Simulation summary

Calculations on cubic Hf1 Li1 S2 (Fd-3m) with r2SCAN, for the best-conducting or the mean polarisation yield an E_pl of the lowest plasmon mode (best-conducting or average polarization) of 1.93 eV.
Calculations on monoclinic Mg3 N5 Ti1 V1 (102) (P21) with DFT (r2SCAN) yield a surface energy of 1.72 J/m².
Calculations on cubic Co2 In1 Y1 (Fm-3m) with DFT (r2SCAN) yield a density ρ of 7.61 g/cc, an E_hull (compound itself excluded from the hull) of 207 meV per atom, a cohesive energy of 4.10 eV atom⁻¹ and an electronic DOS g(E_F) of 0.54 per eV per atom.
With hybrid DFT (HSE06), we obtain for RbSn3Sb3 (Pnma) an enthalpy of formation of -0.20 eV atom⁻¹.
Calculations on KLiMgSbP (P4/nmm) with rev-vdW-DF2 yield a volume per atom of 23.2 Å^3/atom.
With r2SCAN+rVV10, we obtain for triclinic Au1 In3 Te5 (P1) a phononic thermal conductivity κ_ph parallel to the crystallographic a axis at 300 K from the BTE at the r2SCAN level of 0.38 W/(m K), a phonon thermal conductivity along b at 300 K from r²SCAN Boltzmann transport calculations of 0.50 W/(m K), a c-axis κ_lat at 300 K from first-principles Boltzmann transport (r²SCAN) of 0.41 W/(m K), a phonon mean free path at which the normalized cumulative κ_L reaches 0.5 (BTE with r2SCAN, T = 300 K) of 33.8 nm, a r2SCAN-BTE orientationally averaged lattice thermal conductivity at 300 K in the isotopically pure limit of 0.45 W/(m K) and a relative weight of four-phonon processes in the scattering of heat-conducting phonons at 300 K (r2SCAN Boltzmann transport) of 35.1 %.
Calculations on rhombohedral Bi6 Cu2 Sn1 (R-3m) with r2SCAN+rVV10 yield a modulus of elasticity in shear of 12 GPa and an E-modulus of 34 GPa.
Calculations on monoclinic In4 K3 Na3 O12 Sc2 (C2/m) with hybrid DFT (HSE06) yield a computed smallest direct gap of 4.25 eV.
With DFT (r2SCAN), we obtain for monoclinic N7 P3 Sb2 (C2/c) a computed energy band gap of 2.79 eV.
With DFT (r2SCAN), we obtain for cubic K2Sn2O3 a bulk modulus B_0 of 27 GPa.
With DFT (r2SCAN), we obtain for trigonal Be14 Co1 Li1 Pd2 (P3m1) a modulus of elasticity in shear of 121 GPa and an E-modulus of 283 GPa.
Calculations on hexagonal Hf1 In1 N1 Sc1 (P-6m2) with r2SCAN, quasi-harmonic to first order yield a mean linear thermal expansion coefficient at 300 K from r2SCAN of 7.9 ppm/K, an average linear thermal expansion coefficient from 300 to 1000 K calculated with r2SCAN of 8.7 ppm/K, a Grüneisen γ (300 K, r²SCAN) of 1.43 and an α_V B_T (300 K, r²SCAN) of 3.04 MPa/K.
Calculations on the (10-13) surface of NaPd3Hg4Tl (P6/mmm) with DFT (r2SCAN) yield a surface energy of 0.63 J/m².
Calculations on cubic H7 Pd8 (Fm-3m) with DFT (r2SCAN) yield a volume per atom of 9.1 Å^3/atom.
With DFT (r2SCAN), we obtain for orthorhombic B6 La1 Nb2 (Immm) a volume per atom of 11.4 Å^3/atom.
With r2SCANh, we obtain for monoclinic Cu3 Ge1 Na6 O12 Ti2 (C2/m) a volume per atom of 10.4 Å^3/atom.